YSc4InN6 [Amm2] (+2.4% biaxial strain in the (001) plane) was studied in DFT-PBEsol, where its energy relative to the unstrained cell equals 9.109 meV/atom and its mean in-plane stress, positive in tension equals 4.389 GPa. ordered In₀.₅Ga₀.₅As₀.₅Sb₀.₅ [R3m] (+1% [0001] uniaxial strain) was studied in PET-OMat-S (machine-learned potential), where its energy relative to the unstrained cell equals 0.746 meV/atom and its uniaxial stress, positive in tension equals 0.780 GPa. Ruddlesden-Popper Sr₂SnO₄ [I4/mmm] ((001) in-plane biaxial strain of +0.5%) was studied in rigid-ion Morse (force field), where its energy relative to the unstrained cell equals 0.528 meV/atom and its mean in-plane stress, positive in tension equals 1.113 GPa. Within PET-OMat-S (machine-learned potential), Sr₂TiSnO₆ [P4/mmm] (sheared by +2.25% between the [110] and [001] axes) is found to have an energy relative to the unstrained cell of 1.871 meV/atom and a shear stress of 2.033 GPa. A 2D sheet of In₆TeS₅ (ε = +1.5% along the shortest lattice translation, zero transverse strain) was studied in DFT-PBEsol, where its energy relative to the unstrained cell equals 0.917 meV/atom and its uniaxial stress, positive in tension equals 0.864 N/m. Within DFT-PBEsol, Ag₄VO₄ [I-4] ((100) in-plane biaxial strain of +1%) is found to have an energy relative to the unstrained cell of 0.677 meV/atom and a mean in-plane stress, positive in tension of 0.913 GPa. Within PET-OMAD-S (machine-learned potential), beta-TaNO (-3.6% [001] uniaxial strain) is found to have an energy relative to the unstrained cell of 16.58 meV/atom and a uniaxial stress, positive in tension of -13.15 GPa. high quartz (SiO₂) ((11-20) in-plane biaxial strain of +1.5%) was studied in PBE+D3(BJ), where its energy relative to the unstrained cell equals 3.436 meV/atom and its mean in-plane stress, positive in tension equals 2.795 GPa. ordered Ge₀.₅Si₂.₅C [Pmm2] ((001) in-plane biaxial strain of -0.5%) was studied in PET-OMAD-S (machine-learned potential), where its energy relative to the unstrained cell equals 0.342 meV/atom and its mean in-plane stress, positive in tension equals -0.776 GPa. MoN [P6₃/mmc] ((0001)-plane biaxial strain: -2.4%, cell clamped out of plane) was studied in PET-OMAD-S (machine-learned potential), where its energy relative to the unstrained cell equals 28.51 meV/atom and its mean in-plane stress, positive in tension equals -20.74 GPa. Within PET-OMat-S (machine-learned potential), Ba₂TiSnO₆ [P4/mmm] ((001) in-plane biaxial strain of +0.5%) is found to have an energy relative to the unstrained cell of 0.602 meV/atom and a mean in-plane stress, positive in tension of 1.374 GPa. Within PET-OMat-S (machine-learned potential), alpha-Si₃N₄ ((0001) in-plane biaxial strain of +1%) is found to have an energy relative to the unstrained cell of 2.920 meV/atom and a mean in-plane stress, positive in tension of 4.452 GPa.